Computed values

[PBEsol] Mg2Eu, (10-10) film, about 11 Å thick: spin polarisation near the Fermi level = 30.83 %, maximum local spin moment = 7.113 Bohr magnetons
[r²SCAN] cubic USn3 [Pm-3m] (remark: not the ground state; doubtful): spin polarisation near the Fermi level = 20.35 %, maximum local spin moment = 2.187 Bohr magnetons
[HSE06] tetragonal GdSnO [P4/nmm], neutral vacant oxygen site, 24-site supercell: spin polarisation near the Fermi level = 14.37 %, maximum local spin moment = 6.973 Bohr magnetons
[PBEsol] monoclinic Ni4ZnO5(100) surface [C2/m], t_film = 12.8 Å (remark: not the ground state; doubtful): spin polarisation near the Fermi level = -37.79 %, maximum local spin moment = 1.373 Bohr magnetons
[HSE06] monoclinic EuLaI4 [C2/c]: spin polarisation near the Fermi level = 18.88 %, maximum local spin moment = 6.994 Bohr magnetons
[PBEsol] hexagonal Co3Pd(0001) surface [P6_3/mmc], t_film = 8.2 Å (remark: doubtful): spin polarisation near the Fermi level = -61.51 %
[PBEsol] tetragonal Fe4Co2SnSi [P-4m2] (remark: doubtful: the average over energy may be far from the value at the Fermi level itself, and can even change the other way): spin polarisation near the Fermi level = -14.97 %
[r²SCAN] cubic TaRu2Fe [Fm-3m], neutral vacant ruthenium site, 32-site supercell: spin polarisation near the Fermi level = -23.10 %, net spin magnetisation per cell = 35.97 Bohr magnetons, maximum local spin moment = 3.422 Bohr magnetons
[HSE06] hexagonal Y2Co3Ge(10-10) surface [P6_3/mmc], t_film = 4.5 Å (remark: doubtful): spin polarisation near the Fermi level = 32.52 %
[r2SCAN+rVV10] Ti2FeRh5B2 [P4/mbm], neutral B vacancy, 40-atom cell (remark: doubtful): spin polarisation near the Fermi level = -9.40 %, net spin magnetisation per cell = 20.33 Bohr magnetons
[PBEsol] SrMoF6 [R-3], O substituting for F, 4.17% O: spin polarisation near the Fermi level = 99.95 %, net spin magnetisation per cell = 7 Bohr magnetons, maximum local spin moment = 1.234 Bohr magnetons
[r2SCAN+rVV10] cubic MgCu4Bi [F-43m], copper-site manganese, sublattice concentration 1/16: spin polarisation near the Fermi level = -3.54 %, net spin magnetisation per cell = 4.282 Bohr magnetons, maximum local spin moment = 4.020 Bohr magnetons
[PBEsol] cubic HfIrCoIn(110) surface [F-43m], t_film = 6.7 Å (remark: doubtful: the cells may be in different spin or electronic states, so their differences needn't come from the stated change): spin polarisation near the Fermi level = -4.04 %
[r²SCAN] monoclinic Fe4PtPd [P2/m]: spin polarisation near the Fermi level = -60.72 %, maximum local spin moment = 3.013 Bohr magnetons
[r2SCAN+rVV10] tetragonal MoRh2Co(100) surface [I4/mmm], t_film = 3.8 Å (remark: doubtful): spin polarisation near the Fermi level = 10.62 %
[r²SCAN] ScVF6 [Fm-3m], neutral Sc-on-V antisite, 32-atom cell (remark: doubtful: the run may have ended in a false, metastable or unconverged electronic or spin state): spin polarisation near the Fermi level = 100 %
[r²SCAN] cubic Ba2ScZrO6 [Fm-3m], zirconium-site molybdenum, sublattice concentration 1/4: spin polarisation near the Fermi level = -29.89 %, maximum local spin moment = 0.154 Bohr magnetons
[PBEsol] CuMoO4-III, copper-site ruthenium, sublattice concentration 1/4 (remark: not the ground state): spin polarisation near the Fermi level = -51.14 %
[r2SCAN+rVV10] Fr2CuF6 [Fm-3m], neutral H interstitial, 36-atom cell: spin polarisation near the Fermi level = 70.09 %, net spin magnetisation per cell = 3.487 Bohr magnetons, maximum local spin moment = 0.693 Bohr magnetons
[r²SCAN] Ti2CrRh2CoAl2 [P-4m2], Pt substituting for Rh (site 1 of 2), 1 in 8 (remark: doubtful: the average over energy may be far from the value at the Fermi level itself, and can even change the other way): spin polarisation near the Fermi level = -25.00 %
[r²SCAN] orthorhombic Fe2CoNi3(100) surface [Cmmm], t_film = 6.9 Å (remark: doubtful): spin polarisation near the Fermi level = -70.85 %
[rVV10] monoclinic CuMnBr6 [C2/m], neutral bromine interstitial, 24-site supercell (remark: doubtful): spin polarisation near the Fermi level = 33.90 %, net spin magnetisation per cell = 7.021 Bohr magnetons
[vdW-DF2] RuPd5Pt3 [Imm2]: spin polarisation near the Fermi level = -2.92 %
[PBEsol] tetragonal Hf3TaFe4(110) surface [P4/mmm], t_film = 6.5 Å (remark: doubtful): spin polarisation near the Fermi level = -37.41 %
[PBEsol] gamma-GdH3, neutral vacant hydrogen site (5-fold site), 24-site supercell (remark: doubtful): spin polarisation near the Fermi level = -52.94 %
[HISS] tetragonal GdTe2(100) surface [P4/nmm], t_film = 6.6 Å: spin polarisation near the Fermi level = -14.24 %, maximum local spin moment = 7.112 Bohr magnetons
[r2SCAN+rVV10] tetragonal MnFe2PdNi2(110) surface [P4/mmm], t_film = 3.7 Å (remark: doubtful): spin polarisation near the Fermi level = -66.53 %
[PBEsol] cubic ScCoCuIn [F-43m], neutral vacant copper site, 32-site supercell (remark: doubtful: the cells may be in different spin or electronic states, so their differences needn't come from the stated change): spin polarisation near the Fermi level = -0.43 %, net spin magnetisation per cell = 0.547 Bohr magnetons, maximum local spin moment = 1.139 Bohr magnetons
[r²SCAN] rhombohedral MnPt3Sb8(0001) surface [R-3], t_film = 3.7 Å (remark: not the ground state): spin polarisation near the Fermi level = -6.24 %, maximum local spin moment = 3.586 Bohr magnetons
[HSE06] orthorhombic ordered Mn2Ga0.5Al0.5(100) surface [Cmmm], t_film = 7.8 Å (remark: doubtful): spin polarisation near the Fermi level = -6.35 %
[HSE06] hexagonal MnAu3(0001) surface [P6_3/mmc], t_film = 11.7 Å (remark: not the ground state; doubtful): spin polarisation near the Fermi level = -32.63 %
[PBEsol] rhombohedral PtNiO2(11-20) surface [R-3m], t_film = 7.1 Å (remark: not the ground state; doubtful): spin polarisation near the Fermi level = 23.68 %